Calculated properties

Compound; Space group; Method; Remark; Heat of formation [eV atom⁻¹]; expt.
Y2Mn3FeAl4C2; Fmmm; PET-OMat-S (machine-learned potential); -; -0.37; -
AuCd4; I4/mmm; DFT-HSE06; doubtful: this method may have relaxed the cell to another structure than the given one; -0.08; -
B2 WMo; Pm-3m; RPA@r2SCAN; -; -0.01; -
Na2KAt3; P-3m1; DFT-r2SCAN; -; -1.57; -
MgCoB; P4/nmm; SCAN; doubtful: it includes the strain energy of another functional's geometry; -0.18; -
Ga2Al2N3P; Pmm2; DFT-PBEsol; -; -0.71; -
Hf6ZnAg5; Cmm2; DFT-PBEsol; -; -0.14; -
ordered Ti0.5Hf0.5; P4/mmm; r2SCAN-L; -; 0.15; -
Sr4OSe3; Pmmm; DFT-r2SCAN; -; -2.36; -
Sc2TiN2; R-3m; DFT-r2SCAN; -; -1.66; -
CaZn3Au4; P4/mmm; PET-MAD-S 1.6 (machine-learned potential); -; -0.36; -
AlB2-type ZrB2; P6/mmm; RPA@r2SCAN; -; -1.06; formation enthalpy = -78 kcal/mol (single crystal, 298.15 K)
K2AgTlI4; P2/m; DFT-PBEsol; -; -1.03; -
LiIn2BiS2; I-4m2; DFT-HSE06; doubtful: it includes the strain energy of another functional's geometry; -0.61; -
Ta2NbSb; Ama2; LAK; doubtful: it includes the strain energy of another functional's geometry; -0.18; -
HfNb2C2; R-3m; DFT-r2SCAN; -; -0.83; -
ordered Cs0.5Rb0.5HSe; Pm; WC; doubtful: it includes the strain energy of another functional's geometry; -0.69; -
SrY2O4; Fd-3m; DFT-r2SCAN; -; -3.61; -
Nb2VAu2; I4/mmm; DFT-r2SCAN; -; -0.15; -
BeCu2GeTe2Se2; C2; r2SCAN+D3(BJ); -; -0.28; -
ordered In0.6Al0.4P0.4Sb0.6; R3m; DFT-PBEsol; -; -0.10; -
ZrNb2Mn; Immm; DFT-HSE06; -; 0.34; -
ordered Ta1.25Nb0.75Pt; I4mm; PET-OMat-S (machine-learned potential); -; -0.43; -
ordered Sc0.4Al0.6N; Imm2; r2SCAN+SOC; -; -1.63; -
Ca4BiTe2Br; I4/mmm; BEEF-vdW; -; -1.52; -
Mg2Sc2Pt3; R-3m; DFT-r2SCAN; -; -1.08; -
AuInSe2; R-3m; DFT-HSE06; -; -0.42; -
BaAgF6; R-3m; DFT (LDA); doubtful: it includes the strain energy of another functional's geometry; -2.23; -
Ga2AlAsSb2; Imm2; DFT-HSE06; -; -0.34; -
AlAgSeS; P3m1; rMS-RPBEl; -; -0.54; -
ScInO3; Pnma; N12; -; -2.40; -
LaIr2B2C; I4/mmm; vdW-DF; doubtful: it includes the strain energy of another functional's geometry; -0.62; -